Computed values

compound & space group & method & remark & magnetization M [Bohr magnetons per atom] \\
\hline
TiTeF8 & I-42m & r²SCAN+rVV10 & - & 0.00 \\
CoMnGaCrN$_4$ & P3m1 & r²SCAN & the magnetic order is undecided & 0.48 \\
TiTaS$_6$ & P$\bar{1}$ & r²SCAN & - & 0.00 \\
Cr$_2$UO$_6$ & P4$_2$/mnm & r²SCAN+U & - & 0.67 \\
SrSc2IrO6 & Pnma & r²SCAN & - & 0.00 \\
ScFe3Co2 & P6/mmm & r²SCAN & - & 1.78 \\
FeGa$_2$Ti$_6$O$_6$ & C2/m & r²SCAN & - & 0.00 \\
Ca$_3$Y$_2$Sb$_4$ & P2$_1$/c & r²SCAN & - & 0.00 \\
Cu2O(NO3)F & Fdd2 & r²SCAN+rVV10 & - & 0.00 \\
Ba$_3$NiO$_5$ & I4/mcm & r²SCAN & - & 0.44 \\
VMo$_3$N$_4$ & P6$_3$mc & r²SCAN & - & 0.04 \\
Sc$_3$HfPt$_4$PbBi$_3$ & P$\bar{4}$3m & r²SCAN & - & 0.00 \\